First-principles data

| Compound | Symmetry | Case | Functional | Remark | Result |
|---|---|---|---|---|---|
| ScTi₄Rh₅ | P4/mmm | neutral Ti-on-Rh antisite (site 2 of 3), vs. pure elements, 40 atoms/cell | optB88-vdW | doubtful: it includes the strain energy of another functional's geometry | energy of formation 1.82 eV |
| LaRu₂GeSi | I4mm | - | r2SCAN | - | volume 18.3 Å^3/atom |